transition-state theory on rev-vdW-DF2//r2SCAN+rVV10 run on amorphous SiO2 with a surface OH density of 4.1 nm⁻², reaction O-H* + O-Ti(C5H5)(NMe2)2* → (O)2Ti(C5H5)(NMe2)* + HNMe2 (later ligand exchange; following O-H* + TiCp(NMe2)3 → O-Ti(C5H5)(NMe2)2* + HNMe2; the grafted Ti is bonded to one O of the surface), 1.45 nm² cell (remark: r2SCAN+rVV10 missed its lab check on barriers; one patch of a glass that a learned potential made) finished: log10 of the rate constant of crossing the barrier in s⁻¹ (100 °C) = 9.5, log10 of the rate constant of crossing the barrier in s⁻¹ (200 °C) = 10.2, log10 of the rate constant of crossing the barrier in s⁻¹ (300 °C) = 10.6, log10 of the rate constant of crossing the barrier in s⁻¹ (400 °C) = 10.9